DFT results

Formula	Symmetry	Case	Method	Remark	Result
CH3OH* → CH3O* + H* on Mo(110) precovered with 1.8 CH2CHCHCH2/nm²	-	1.12 nm² surface supercell	RPBE//rev-vdW-DF2	not checked against measurements; the layer has a lower arrangement that the search missed	energy change of the surface reaction, each species adsorbed on its own -1.43 eV
clean Si(001)-2×1, calculated in a cell of four dimers	-	neutral C atom on Si's site, 1.18 nm² surface cell	r²SCAN+rVV10	-	change in the cell's outward dipole (with C in the second atomic layer, from the slab with C in the ninth atomic layer) -0.01 e Å
clean rutile SnO2 (110) surface	-	ordered monolayer of the carboxylic acid C13H10O2 (R-COOH → RCOO* + H*, R = biphenyl-4-yl, H* on a surface anion), areal density 3.11 nm⁻², 2-molecule supercell	BEEF-vdW on rev-vdW-DF2 geometries	this kind of calculation missed its lab check; sensitive to the slab's thickness; such changes were mostly too negative	work function shift ΔΦ on coating (vacuum-level step, excluding band bending) -2.05 eV
clean rhodium (111) surface	-	ordered monolayer of the alcohol C4H10O (R-OH → RO* + ½ H2, R = butyl), areal density 4.6 nm⁻², 2-molecule supercell	optB88-vdW on rev-vdW-DF2 geometries	not checked against measurements	energy of reaction per attached molecule starting from the unfunctionalised substrate and the gas (negative if downhill) -0.70 eV
Ag_1 on bare monoclinic ZrO2(-111)	-	-	DFT-PBEsol	the same calculation in r2SCAN+rVV10 missed its lab check on barriers	hopping diffusion barrier E_hop along the lowest-barrier direction 0.269 eV
amorphous Ga-Zn oxide (Ga:Zn = 1:1)	-	O atom (bonded to 2 Ga and 2 Zn; to 1 Ga and 2 Zn without the defect; 1.67 Å from the defect) at an O vacancy holding one H (charge +1; as H on metal; the missing O was bonded to 2 Ga and 1 Zn; nearest metals Ga at 1.6 Å, Ga at 2.0 Å, Zn at 2.5 Å, Zn at 3.1 Å and Zn at 3.3 Å)	DFT-r2SCAN	such values missed their lab check; a learned potential made the glass	nuclear quadrupole coupling constant C_Q of ¹⁷O 1.88 MHz; electric-field-gradient (EFG) asymmetry η 0.11
hydrogen adatom on iron (100)	-	-	RPBE	the same calculation in r2SCAN+rVV10 missed its lab check on barriers	hopping diffusion barrier E_hop along the lowest-barrier direction 0.079 eV
free-standing 2H-WTe2 monolayer with S at the Te site	-	-	r²SCAN+rVV10	-	stable charge state at midgap Fermi level 0.00 e
non-crystalline Ta3N5	-	reaction Ta-N + H2 → Ta-H + H-N of one molecule with one Ta-N bond, attack at Ta 6-fold coordinated by N, leaving N 3-fold coordinated by Ta at 94° and 172° to the reacting bond, one 2.2 Å bond chosen for low TS and product energies	transition-state theory on r²SCAN+rVV10	not checked against measurements; a learned potential made the glass; the attacked bond doesn't fully break; no tunnelling or back reaction	decadic logarithm of the kinetic prefactor in s⁻¹ with the zero-point vibrational term at 25 °C 13.1; decadic logarithm of the kinetic prefactor in s⁻¹ with the zero-point vibrational term at 400 °C 12.8; decadic logarithm of the kinetic prefactor in s⁻¹ with the zero-point vibrational term at 900 °C 12.6
amorphous Ga-Zn mixed oxide with a molar Ga-to-Zn ratio of 1:2	-	O atom (bonded to 1 Ga and 3 Zn; 3.37 Å from the defect) at interstitial H (charge +1; as a hydroxyl; nearest metals Ga at 2.2 Å, Ga at 2.4 Å, Zn at 2.5 Å, Zn at 2.7 Å and Zn at 2.9 Å)	DFT-r2SCAN	such values missed their lab check; a learned potential made the glass	nuclear quadrupole coupling constant C_Q of ¹⁷O -0.92 MHz; electric-field-gradient (EFG) asymmetry η 0.58
TiAl3	I4/mmm	Re migration by the vacancy mechanism, starting from Re on Al's site and a vacancy of Al, whose lowest pair has Re moved to Ti's site	optB86b-vdW on r²SCAN geometries	not checked against measurements; the host rearranges differently round the pair and the lone vacancy	solute–vacancy binding energy (positive = attractive) 0.77 eV
a-HfO2 with OH coverage of 6.7 nm⁻²	-	N atom (in C8H24N4Ta; bonded to 2 C and Ta; one of 3 alike) of the adsorbed product of the step O-H* + Ta(NMe2)5 → O-Ta(NMe2)4* + HNMe2, at a coverage of 0.84/nm²	HSE06 ΔSCF on r²SCAN+rVV10 geometries	not checked against measurements; one small patch, and a learned potential made the glass; the product may have lower forms	N 1s core-level shift referenced to N with 2 C neighbours and one Ta neighbour in Ta(NMe2)5 vapour, averaged over 5 such atoms -0.13 eV